DFT results

Compound; Symmetry; Case; Method; Remark; Surface formation energy [J m-2]; measured
ilmenite magnesium metastannate; -; (0001) face, 18.8 Å thin film; DFT-PBE; doubtful: it includes the strain energy of another functional's geometry; 0.88; -
fcc titanium; -; (110) face, 11.5 Å thin film; DFT-PBE; doubtful: it includes the strain energy of another functional's geometry; 2.06; Ti (phase not stated): mean surface energy 1.69 J/m² (at the melting point)
lithium calcium silicate; I-42m; (100) face, 7.5 Å thin film; BLYP+D3(BJ); doubtful: it includes the strain energy of another functional's geometry; 1.84; -
cubic aluminum antimonide; -; (110) face, 8.7 Å thin film; PET-OMat-S (machine-learned potential); -; 0.54; -
ZrTiC2; R-3m; (11-20) face, 8.0 Å thin film; DFT (LDA); doubtful: it includes the strain energy of another functional's geometry; 3.85; -
Hf3CN2; C2/m; (100) surface, 4.9 Å film; PET-OMAD-S (machine-learned potential); -; 3.69; -
TaNb3S8; Cmmm; (100) surface, 12.7 Å film; DFT-r2SCAN; -; 0.41; -
V3B2; P4/mbm; (100) face, 11.4 Å thin film; DFT-r2SCAN; -; 4.16; -
cubic germanium telluride; -; (100) face, 12.0 Å thin film; DFT-PBEsol; doubtful: the cells may differ in a second way, such as a distortion that only some of them made, so their differences needn't come from the stated change; 0.22; -
BGaAlSb3; P3m1; (11-20) face, 6.2 Å thin film; DFT-PBEsol; -; 0.42; -
PdNiGe; P4/nmm; (100) face, 5.5 Å thin film; DFT-PBE; -; 1.44; -
LiF; Fm-3m; (110) surface, 10.1 Å film; PBE+D3(BJ); doubtful: it includes the strain energy of another functional's geometry; 1.13; LiF (Fm-3m): surface energy 0.34 J/m² (experimental)
beta-yttrium disilicate; C2/m; (110) face, 5.4 Å thin film; DFT-PBEsol; doubtful: it includes the strain energy of another functional's geometry; 1.15; -
rock-salt zirconium nitride; -; (110) face, 6.5 Å thin film; DFT-PBE; -; 2.63; -
TaNbRu2; P4/mmm; (110) face, 8.7 Å thin film; PET-OMat-S (machine-learned potential); -; 2.32; -
CoAl2; P-3m1; (10-10) face, 7.1 Å thin film; DFT-PBE; -; 1.16; -
orthorhombic sodium tetrafluoroborate; -; (001) face, 13.7 Å thin film; DFT-PBEsol; -; 0.12; -
ScZnAlO4; R3m; (11-20) face, 8.0 Å thin film; DFT-PBEsol; -; 1.23; -
Pt3S2Se4; Cm; (010) face, 7.4 Å thin film; DFT-PBE; doubtful: it includes the strain energy of another functional's geometry; 1.01; -
HfWN2; P-6m2; (11-20) face, 8.8 Å thin film; DFT-PBE; -; 2.30; -
TaNbN; P4/nmm; (100) face, 6.2 Å thin film; DFT (LDA); doubtful: it includes the strain energy of another functional's geometry; 3.02; -
W3GeSi5; Cm; (010) face, 9.1 Å thin film; PET-MAD-S 1.6 (machine-learned potential); -; 2.08; -
lautite (CuAsS); -; (100) face, 5.6 Å thin film; MACE-MPA-0 (machine-learned potential); -; 0.33; -
CsCl-type ruthenium aluminide; -; (110) face, 4.2 Å thin film; DFT-r2SCAN; doubtful: it includes the strain energy of another functional's geometry; 2.60; -
Pb5Se3Te2; C2/m; (100) face, 12.7 Å thin film; vdW-DF; doubtful: it includes the strain energy of another functional's geometry; 0.37; -
LiCoO2; P63mc; (11-20) surface, 4.3 Å film; PET-OMAD-S (machine-learned potential); -; 2.18; -
In3Al2P5; R3m; (11-20) face, 8.2 Å thin film; DFT-PBEsol; doubtful: it includes the strain energy of another functional's geometry; 0.73; -
tungsten mononitride; P6_3mc; (10-10) face, 10.1 Å thin film; DFT-PBE; -; 1.01; -
LaTeF; P4/nmm; (100) face, 10.6 Å thin film; DFT (LDA); doubtful: it includes the strain energy of another functional's geometry; 0.79; -
cobalt; Fm-3m; (110) face, 13.7 Å thin film; MEAM (force field); -; 2.25; Co (Fm-3m): mean surface energy 2.282 J/m² (high temperature, near melting point)
Na4ZnCdS4; I222; (001) face, 21.8 Å thin film; DFT (LDA); doubtful: it includes the strain energy of another functional's geometry; 0.39; -
Zn2SSe; R3m; (11-20) face, 3.9 Å thin film; DFT-PBE; -; 0.26; -